Simulation summary

formula & symmetry & case & functional & frequency below which phonons contribute 50% of κ_L [1/cm] & frequency below which phonons contribute 90% of κ_L [1/cm] \\
\hline
Y2CSe & R-3m & at 300 K & r2SCAN & 97 & 169 \\
Ba2LaF6 & Immm & at 300 K & r2SCAN & 42 & 109 \\
aluminum oxide chloride & Pca21 & at 300 K & r2SCAN+rVV10 & 260 & 415 \\
TiCoBi & F-43m & at 600 K & r2SCAN & 71 & 114 \\
RhPS4 & P-1 & at 600 K & r2SCAN+rVV10 & 49 & 163 \\
PtSiSb & Pbca & at 300 K & r2SCAN & 58 & 105 \\
CoRu & Pmma & at 600 K & r2SCAN & 149 & 211 \\
CuWO3F2 & P21/m & at 600 K & r2SCAN & 75 & 732 \\
Ca4Al2Si2O11 & C2 & at 300 K & r2SCAN & 88 & 369 \\
MnIn2Se3S & P1 & at 300 K & r2SCAN+rVV10 & 31 & 57 \\
Sr2CaS3 & Immm & at 300 K & r2SCAN+rVV10 & 62 & 144 \\
PtSiS & Pca21 & at 300 K & r2SCAN & 78 & 111 \\
CaTiTeO6 & P312 & at 300 K & r2SCAN & 78 & 188 \\
Ca2NAt & R-3m & at 300 K & r2SCAN & 50 & 185 \\
nickel phosphorus triselenide & C2/m & at 600 K & r2SCAN+rVV10 & 47 & 95 \\
Ca3Te2Se & Immm & at 300 K & r2SCAN+rVV10 & 49 & 95 \\